Calculated properties

tetragonal IrCoFe6 in P4/mmm / r2SCAN meta-GGA / N(E_F): 0.31 per eV per atom
orthorhombic Ba11Sb10 in Immm / r²SCAN+rVV10 / N(E_F): 0.027 per eV per atom
MgTi4AlN2 in P-6m2 / r2SCAN meta-GGA / N(E_F): 0.50 per eV per atom
monoclinic ReKBr6 in C2/c / r²SCAN+rVV10 / N(E_F): 0.35 per eV per atom
rhombohedral Ir3TiBa4O12 in R-3m / r2SCAN meta-GGA / N(E_F): 0.33 per eV per atom
LaIr2Al2 in P4/nmm / r2SCAN meta-GGA / N(E_F): 0.41 per eV per atom
HfZrFe in C2/m / r2SCAN meta-GGA / N(E_F): 0.77 per eV per atom
orthorhombic Zn8Au4Ag in Pmm2 / r2SCAN meta-GGA / N(E_F): 0.25 per eV per atom
Ag3AuZn6 in P21/m / r2SCAN meta-GGA / N(E_F): 0.24 per eV per atom
monoclinic ZnRh6Ni in C2/m / r2SCAN meta-GGA / N(E_F): 0.86 per eV per atom
monoclinic GaFe2CrN in C2/m / r2SCAN meta-GGA / N(E_F): 0.41 per eV per atom
Sc4RhZnGa2 in R-3m / r2SCAN meta-GGA / N(E_F): 0.49 per eV per atom
monoclinic SnPtCa2 in P21/m / r2SCAN meta-GGA / N(E_F): 0.36 per eV per atom
cubic Mn4CrMo in F-43m / r2SCAN meta-GGA / N(E_F): 0.70 per eV per atom
tetragonal Al5IrCa in P4/mmm / r2SCAN meta-GGA / N(E_F): 0.28 per eV per atom
NdCu4Al8 in I4/mmm / r2SCAN meta-GGA / N(E_F): 0.24 per eV per atom
orthorhombic IrTi4N2 in Cmcm / r2SCAN meta-GGA / N(E_F): 0.39 per eV per atom
tetragonal In6Ho11Si4 in I4/mmm / r2SCAN meta-GGA / N(E_F): 0.45 per eV per atom
Ti4ZnSbN2 in P-6m2 / r2SCAN meta-GGA / N(E_F): 0.67 per eV per atom
tetragonal Ir4LaGe6 in I-42m / r2SCAN meta-GGA / N(E_F): 0.20 per eV per atom
tetragonal Ni2ZrGe3 in I4/mmm / r2SCAN meta-GGA / N(E_F): 0.31 per eV per atom
SrAlSi2 in Pnma / r2SCAN meta-GGA / N(E_F): 0.21 per eV per atom
triclinic PtNi7Fe4 in P-1 / r2SCAN meta-GGA / N(E_F): 0.73 per eV per atom
tetragonal Mn12Er in I-4m2 / r2SCAN meta-GGA / N(E_F): 0.34 per eV per atom